First-principles data

SnWS4 (space group #12) was studied in rev-vdW-DF2, where its average DOS within approximately ±0.4 eV of the Fermi level equals 0.390 states/eV per atom.
HfNi6Ge4 (space group #187) was studied in PBEsol, where its average DOS within approximately ±0.4 eV of the Fermi level equals 0.504 states/eV per atom.
Neutral interstitial B (B_i) in Sn4AuPd3Ba2 (space group #115) (30-atom host supercell) was studied in PBEsol, where its average DOS within approximately ±0.4 eV of the Fermi level equals 0.509 states/eV per atom.
Within MS1, SnNi7 (space group #187) is found to have an average DOS within approximately ±0.4 eV of the Fermi level of 0.671 states/eV per atom, a spin polarisation in the vicinity of the Fermi level of -45.30 % and a largest local spin magnetic moment μ_spin of 0.978 Bohr magnetons.